Calculated properties

monoclinic Sm4N2S3 [C2/m], neutral S vacancy defect (Vac_S), under S-rich conditions, 4i site with fractional coordinates 0.17, 0, 0.78
functional: DFT-r2SCAN
unrelaxed formation energy: 5.03 eV

scheelite LuVO4, neutral O vacancy defect (Va_O), O-rich growth conditions
functional: DFT-r2SCAN
unrelaxed formation energy: 5.69 eV
change of net moment: 2 μB

Cd2TeSe [P-4m2], neutral Se vacancy, Se-rich
functional: r2SCAN+rVV10
unrelaxed formation energy: 3.88 eV
change of net moment: 0.0 μB

La2RuAgN [P4/mmm], neutral Ag vacancy, Ag-rich
functional: DFT-r2SCAN
unrelaxed formation energy: 0.66 eV
change of net moment: 0.0 μB

quasi-skutterudite Sr3Ir4Sn13, neutral Ir vacancy defect (Vac_Ir), Ir-rich growth conditions
functional: DFT-r2SCAN
remark: Another defect let the crystal relax to a form that is 3 meV per atom lower, so the crystal may be unstable, though in a metal so small a gain may come from the sampling of k-points
unrelaxed formation energy: 2.35 eV
change of net moment: 0.0 μB

tetragonal Fe4Ge [I4/m], neutral Ge vacancy defect (Vac_Ge), Ge-rich growth conditions
functional: DFT-r2SCAN
remark: ends as Fe on Ge's site beside a vacancy of Fe
unrelaxed formation energy: 2.61 eV
change of net moment: 1.3 μB

triclinic Na2Ba2UO2S4 [P-1], neutral S vacancy defect (Vac_S), under S-rich conditions, 2i site with fractional coordinates 0.32, 0.66, 0.82
functional: DFT-r2SCAN
unrelaxed formation energy: 3.33 eV
change of net moment: 2 μB

olivine-type Ca2GeO4, neutral O vacancy defect (Vac_O), 4c site (0.41, 0.25, 0.26), under O-rich conditions
functional: DFT-r2SCAN
unrelaxed formation energy: 4.89 eV
change of net moment: 0.0 μB

orthorhombic SrSnO3 [Pnma], neutral Sr vacancy defect (Vac_Sr), Sr-rich growth conditions
functional: DFT-r2SCAN
unrelaxed formation energy: 11.08 eV
change of net moment: 1.8 μB

cubic Pd13Te3 [Fd-3m], neutral Pd vacancy defect (Vac_Pd), Wyckoff position 8a at (0.12, 0.12, 0.12), Pd-rich limit
functional: DFT-r2SCAN
unrelaxed formation energy: 0.35 eV
change of net moment: 0.0 μB

β-Sr2SiO4, neutral Sr vacancy defect (Vac_Sr), lattice site 4e, (x, y, z) = (0.31, 0.16, 0.08), at the Sr-rich chemical potential
functional: DFT-r2SCAN
unrelaxed formation energy: 10.51 eV
change of net moment: 2 μB

rhombohedral CaNi3 [R-3m], neutral Ca vacancy defect (Vac_Ca), 6c site (0, 0, 0.14), under Ca-rich conditions
functional: DFT-r2SCAN
unrelaxed formation energy: 2.56 eV
change of net moment: 1.3 μB